DFT results

Calculations on K2CrS2 [Ibam] with r²SCAN yield a density of 2.41 g/cm³ and a cohesive energy of 3.37 eV/atom.
With r2SCAN+U, we obtain for Co11O16 [C2/m, monoclinic] a formation energy of -1.17 eV/atom.